| formula | space group | case | method | remark | result | expt. |
|---|---|---|---|---|---|---|
| platinous sulfide | #84 | - | HISS | - | computed largest gap near EF 1.968 eV; computed HOMO-LUMO gap 1.968 eV | PtS (tetragonal, B17, P42/mmc): band gap = 0.64 eV (polycrystal, thermal gap, p-type) |
| MgCd4O5 | #139 | (110) slab, film 6.9 angstroms in thickness | HISS | doubtful: this k-mesh is coarse for a metal | electron affinity 3.56 eV | - |
| ScRuSi | #189 | (10-10) slab, film 11.9 angstroms in thickness | DFT-r2SCAN | - | DOS within ~0.2 eV of EF 0.452 states/eV per atom | - |
| RhCoP | #129 | (100) slab, film 14.0 angstroms in thickness | DFT-PBEsol | - | specific surface energy 2.32 J/m² | - |